Computed values

Within a mean-field microkinetic model on r2SCAN+rVV10//rev-vdW-DF2 (worse than guessing on published processes), an AB-type thermal ALD process for CoSi2 on Si-terminated CoSi2(111) (A = Co(iPr-amd)2, B = SiH2Cl2) (doses: 10 Pa for 2 s then 100 Pa for 10 s, with 5 s purges, iPr-amd: N,N'-diisopropylacetamidinate) (remark: this model missed its lab check; growth from the precursor alone may be false; the precursor already loosens a ligand as it lands; the model has no sink for the precursor's carbon, so any that stays limits growth; some by-products' volatility is assumed; the precursor may be bound too weakly, as this method favours another spin; saturation is unsure, as dense layers rebuild the surface; no growth of CoSi2, with solid C favoured; that may be false, as this functional puts deposition too far uphill) is found to have a net GPC (Co, 300 °C) of 0.043 atoms/nm² and a net GPC (Si, 300 °C) of 0.043 atoms/nm². Within a mean-field microkinetic model on rev-vdW-DF2 (worse than guessing on published processes), thermal atomic layer deposition of cobalt on Co(0001) from cobalt acetylacetonate (Co(acac)2) and (CH3)2NNH2 (doses: 10 Pa for 2 s then 100 Pa for 10 s, with 5 s purges, acac: acetylacetonate) (remark: this model missed its lab check; may miss an oxide, with no Hubbard U; the model has no sink for the precursor's carbon, so any that stays limits growth; saturation is unsure, as dense layers rebuild the surface; no growth of Co, with solid C favoured; that may be false, as this functional puts deposition too far uphill) is found to have a net GPC (Co, 100 °C) of 0.00 atoms/nm², a net GPC (Co, 200 °C) of 0.00 atoms/nm², a net GPC (Co, 300 °C) of 0.00 atoms/nm² and a net GPC (Co, 400 °C) of 0.00 atoms/nm².